ZrSSe (Se-Zr-S from the bottom) on PtSe₂ bilayer sliding from AbC AbC to AbC BcA stacking, stacking listed bottom to top, anions in uppercase, layers strained to a common in-plane lattice constant by optB86b-vdW (remark: not checked against measurements; sensitive to the choice of valence shells) → binding energy between the layers in AbC AbC stacking 24.00 meV/Å^2, barrier for layer sliding away from the AbC AbC registry 40.19 meV per unit cell, area-normalised sliding barrier from the AbC AbC stacking 3.373 meV/Å^2, sliding barrier relative to AbC BcA stacking 5.98 meV per unit cell, maximum lateral shear stress between the layers, starting from AbC AbC stacking 684 MPa
a bilayer of GaSe-type Ga2SSe (S-Ga-Ga-Se from the bottom) on ZrS2 sliding from AbC AccA to AbC BaaB stacking, sites lettered from the bottom, anions in capitals, strained to a common lattice by r²SCAN+rVV10 (remark: not checked against measurements) → interlayer binding energy (in AbC AccA stacking) 16.00 meV/Å², activation energy for interlayer sliding from AbC AccA stacking 19.06 meV per unit cell, ΔE/A for sliding out of AbC AccA stacking 1.634 meV/Å^2, sliding barrier per unit cell out of AbC BaaB stacking 8.20 meV per unit cell